Computed values

DFT-PBEsol run on Hf3Mn2In (space group Cmmm) finished: bulk modulus = 151 GPa
PBE0-1/3 run on Co₄As₄SeS₃ (space group R3, #146) finished: bulk modulus = 137 GPa
DFT-HSE06 run on Ta₃In (space group P4/mmm, #123) finished: bulk modulus = 171 GPa
MACE-MPA-0 (machine-learned potential) run on Sr₂AgIn₃ (space group Cm, #8) finished: bulk modulus = 32 GPa
DFT-PBEsol run on HgZn3Te3S (space group Cm) finished: bulk modulus = 51 GPa
Stillinger-Weber (force field) run on Cd₅SSe₃Te (space group Imm2, #44) finished: bulk modulus = 52 GPa
DFT-PBEsol run on CsMgSbBr₆ (space group P312, #149) finished: bulk modulus = 13 GPa
MACE-MPA-0 (machine-learned potential) run on MgNbZn₂ (space group Fm3̄m, #225) finished: bulk modulus = 74 GPa